KMgH9C2O10 (P-1) was studied in r2SCAN, where its electron DOS effective mass equals 0.59 mₑ, its Nc at 300 K equals 1.1e+19 per cm³, its energy separation between the two lowest conduction bands equals 0.95 eV, its hole mass equals 23 mₑ, its mh* (DOS) equals 21 mₑ and its effective density of states for holes at T = 300 K equals 2.4e+21 per cm³.
TaCa2N3 (Cmc2_1) was studied in r2SCAN, where its electron DOS effective mass equals 3.2 mₑ, its Nc at 300 K equals 1.4e+20 per cm³, its energy separation between the two lowest conduction bands equals 0.02 eV, its hole mass equals 4.4 mₑ, its mh* (DOS) equals 5.8 mₑ and its effective density of states for holes at T = 300 K equals 3.5e+20 per cm³.
Within r2SCAN, VThO4Cl (C2/m) is found to have an electron DOS effective mass of 2.9 mₑ, a Nc at 300 K of 1.2e+20 per cm³, an energy separation between the two lowest conduction bands of 0.01 eV, a hole mass of 1.9 mₑ, a mh* (DOS) of 8.2 mₑ and an effective density of states for holes at T = 300 K of 5.9e+20 per cm³.
Within r2SCAN+rVV10, PuZnCsTe3 (Cmcm) is found to have an electron DOS effective mass of 4.7 mₑ, a Nc at 300 K of 2.6e+20 per cm³, an energy separation to the next conduction band of the same spin of 0.02 eV, an energy separation to the opposite-spin conduction band minimum of 1.10 eV, a hole mass of 0.51 mₑ and a mh* (DOS) of 0.48 mₑ.
NbBa5N5 (Pbcm) was studied in r2SCAN, where its electron DOS effective mass equals 0.51 mₑ, its Nc at 300 K equals 9.2e+18 per cm³, its energy separation between the two lowest conduction bands equals 0.21 eV, its hole mass equals 3.9 mₑ, its mh* (DOS) equals 4.2 mₑ and its effective density of states for holes at T = 300 K equals 2.2e+20 per cm³.
PtZn2Br8 (C2/m) was studied in r2SCAN+rVV10, where its electron DOS effective mass equals 11 mₑ, its Nc at 300 K equals 8.7e+20 per cm³, its energy separation between the two lowest conduction bands equals 0.10 eV, its hole mass equals 1.7 mₑ, its mh* (DOS) equals 3.1 mₑ and its effective density of states for holes at T = 300 K equals 1.4e+20 per cm³.
Within r2SCAN+rVV10, C16H13BrO2 (P2_1) is found to have an electron DOS effective mass of 8.3 mₑ, a Nc at 300 K of 6e+20 per cm³, an energy separation between the two lowest conduction bands of 0.00 eV, a hole mass of 15 mₑ, a mh* (DOS) of 7.9 mₑ and an effective density of states for holes at T = 300 K of 5.6e+20 per cm³.
Within r2SCAN, Bi2CeLi3Se6 (C2/m) is found to have an electron DOS effective mass of 1.6 mₑ, a Nc at 300 K of 5e+19 per cm³, an energy separation to the next conduction band of the same spin of 0.08 eV, an energy separation to the opposite-spin conduction band minimum of 0.23 eV, a mh* (DOS) of 24 mₑ and an effective density of states for holes at T = 300 K of 2.9e+21 per cm³.
copper selenite (P2_1/c) was studied in r2SCAN, where its electron DOS effective mass equals 6.0 mₑ, its Nc at 300 K equals 3.7e+20 per cm³, its energy separation to the next conduction band of the same spin equals 0.00 eV, its hole mass equals 13 mₑ, its mh* (DOS) equals 9.1 mₑ and its effective density of states for holes at T = 300 K equals 6.9e+20 per cm³.
InRb2Cs3Br6 (C2/m) was studied in r2SCAN+rVV10, where its electron DOS effective mass equals 1.3 mₑ, its Nc at 300 K equals 3.9e+19 per cm³, its energy separation between the two lowest conduction bands equals 0.57 eV, its hole mass equals 4.1 mₑ, its mh* (DOS) equals 4.7 mₑ and its effective density of states for holes at T = 300 K equals 2.6e+20 per cm³.
Within r2SCAN+rVV10, ZnGe2F6 (C2/c) is found to have an electron DOS effective mass of 4.4 mₑ, a Nc at 300 K of 2.3e+20 per cm³, an energy separation between the two lowest conduction bands of 0.00 eV, a hole mass of 1.8 mₑ, a mh* (DOS) of 2.1 mₑ and an effective density of states for holes at T = 300 K of 7.5e+19 per cm³.
Within r2SCAN+rVV10, C8H11N3O4Zn (P-1) is found to have an electron DOS effective mass of 9.2 mₑ, a Nc at 300 K of 7e+20 per cm³, an energy separation between the two lowest conduction bands of 0.11 eV, a hole mass of 6.3 mₑ, a mh* (DOS) of 9.6 mₑ and an effective density of states for holes at T = 300 K of 7.5e+20 per cm³.
Within r2SCAN+rVV10, Rb3TlPa2Se6 (C2/m) is found to have an electron DOS effective mass of 8.7 mₑ, a Nc at 300 K of 6.5e+20 per cm³, an energy separation to the next conduction band of the same spin of 0.06 eV, a mh* (DOS) of 18 mₑ, an effective density of states for holes at T = 300 K of 2e+21 per cm³ and a splitting between the top valence band and the next same-spin band of 0.05 eV.
RaSi6N8 (Imm2) was studied in r2SCAN, where its electron DOS effective mass equals 1.9 mₑ, its Nc at 300 K equals 6.4e+19 per cm³, its energy separation between the two lowest conduction bands equals 0.80 eV, its hole mass equals 1.9 mₑ, its mh* (DOS) equals 4.6 mₑ and its effective density of states for holes at T = 300 K equals 2.5e+20 per cm³.
Cd3(PO4)2 (P21/c) was studied in r2SCAN, where its electron DOS effective mass equals 0.41 mₑ, its Nc at 300 K equals 6.5e+18 per cm³, its energy separation between the two lowest conduction bands equals 1.86 eV, its hole mass equals 1.7 mₑ, its mh* (DOS) equals 1.8 mₑ and its effective density of states for holes at T = 300 K equals 6.1e+19 per cm³.
Within r2SCAN+rVV10, C12H6O3 (C2/c) is found to have an electron DOS effective mass of 6.0 mₑ, a Nc at 300 K of 3.7e+20 per cm³, an energy separation between the two lowest conduction bands of 0.16 eV, a hole mass of 3.1 mₑ, a mh* (DOS) of 4.9 mₑ and an effective density of states for holes at T = 300 K of 2.8e+20 per cm³.
Within r2SCAN, VNbSrO6 (P3) is found to have an electron DOS effective mass of 22 mₑ, a Nc at 300 K of 2.7e+21 per cm³, an energy separation between the two lowest conduction bands of 0.02 eV, a hole mass of 4.3 mₑ, a mh* (DOS) of 13 mₑ and an effective density of states for holes at T = 300 K of 1.2e+21 per cm³.
FrCaAsO4 (P21/m) was studied in r2SCAN, where its electron DOS effective mass equals 0.42 mₑ, its Nc at 300 K equals 6.7e+18 per cm³, its energy separation between the two lowest conduction bands equals 1.77 eV, its hole mass equals 6.7 mₑ, its mh* (DOS) equals 9.4 mₑ and its effective density of states for holes at T = 300 K equals 7.2e+20 per cm³.
Within r2SCAN, Be2(BO3)Cl (R-3c) is found to have an electron DOS effective mass of 0.51 mₑ, a Nc at 300 K of 9.2e+18 per cm³, an energy separation between the two lowest conduction bands of 0.44 eV, a hole mass of 3.2 mₑ, a mh* (DOS) of 6.0 mₑ and an effective density of states for holes at T = 300 K of 3.7e+20 per cm³.
MnFr2S2 (Ibam) was studied in r2SCAN+rVV10, where its electron DOS effective mass equals 0.29 mₑ, its Nc at 300 K equals 4e+18 per cm³, its energy separation to the next conduction band of the same spin equals 0.34 eV, its hole mass equals 7.3 mₑ, its mh* (DOS) equals 12 mₑ and its effective density of states for holes at T = 300 K equals 1e+21 per cm³.
C2H2Cs2N10 (P2_12_12_1) was studied in r2SCAN+rVV10, where its electron DOS effective mass equals 5.4 mₑ, its Nc at 300 K equals 3.2e+20 per cm³, its energy separation between the two lowest conduction bands equals 0.00 eV, its hole mass equals 29 mₑ, its mh* (DOS) equals 16 mₑ and its effective density of states for holes at T = 300 K equals 1.6e+21 per cm³.
Within r2SCAN+rVV10, TiTl2Cl4F2 (C2/m) is found to have an electron DOS effective mass of 3.4 mₑ, a Nc at 300 K of 1.6e+20 per cm³, an energy separation between the two lowest conduction bands of 0.68 eV, a hole mass of 1.5 mₑ, a mh* (DOS) of 3.9 mₑ and an effective density of states for holes at T = 300 K of 1.9e+20 per cm³.
Ti5O8 (P1) was studied in r2SCAN+U, where its electron DOS effective mass equals 6.8 mₑ, its Nc at 300 K equals 4.4e+20 per cm³, its energy separation to the next conduction band of the same spin equals 0.02 eV, its energy separation to the opposite-spin conduction band minimum equals 0.12 eV, its hole mass equals 12 mₑ and its mh* (DOS) equals 4.6 mₑ.
C2H10F7N2Ta (C2/c) was studied in r2SCAN+rVV10, where its electron DOS effective mass equals 31 mₑ, its Nc at 300 K equals 4.2e+21 per cm³, its energy separation between the two lowest conduction bands equals 0.00 eV, its hole mass equals 12 mₑ, its mh* (DOS) equals 9.4 mₑ and its effective density of states for holes at T = 300 K equals 7.2e+20 per cm³.